DFT results

* Ce2N2Cl5 (space group Cmmm): PBEsol+D3(BJ)-ATM formation energy per atom -1.02 eV per atom
* BeAg2SnTe4 (space group Ama2): r²SCANh calculated minimum direct energy gap 0.660 eV
* NaCuBi$_{2}$O$_{2}$Se$_{2}$ (space group P$\bar{4}$m2): r2SCAN calculated minimum direct energy gap 0.846 eV
* CrRuCo4Al2 (space group R-3m): r²SCAN+rVV10 magnetic moment per atom 1.00 μ_B/atom
* MgCdSe2 (space group P-4m2): MACE-MPA-0 (machine-learned potential) volume 28.7 Å^3/atom
* CrCo$_{4}$Ga$_{3}$ (space group P4/mmm): HSE06 (remark: doubtful) volume 12.6 Å^3/atom
* CSe$_{2}$ (space group P4$_{2}$/mnm): GLLB-SC electron effective mass 1.40 m_0
* C$_{9}$Fe$_{3}$O$_{9}$Te$_{2}$ (space group P$\bar{1}$), at a pressure of 1 GPa: r²SCAN+rVV10 (remark: doubtful) hole eff. mass (directional harmonic avg.) 4.524 m_0
* SnReSe$_{4}$ (space group C2/m): r²SCAN+rVV10 density ρ 7.087 g/cm³, mean NN distance 2.572 Å, lattice parameter a 13.45 Å, b-axis length 3.726 Å, lattice constant c 6.649 Å, β angle of the conventional unit cell 119.2 deg
* Ba$_{2}$SrCaSe$_{3}$S (space group C2/m), C2/m-ordered, unlike-pair fraction 50%: N12 hole eff. mass (directional harmonic avg.) 0.523 m_0
* PrAgAl3 (space group I4mm), +1.5% biaxial strain in the (100) plane: PBEsol+SOC density of states within about 0.2 eV of the Fermi energy 1.780 states/eV per atom, maximum atom-resolved spin moment 1.957 μB, maximum absolute m$_{orb}$ over all atomic sites 1.572 μB
* YSc2SiC (space group P4/mmm): HSE06 (remark: without LO-TO splitting) highest Γ-point phonon frequency 530 cm⁻¹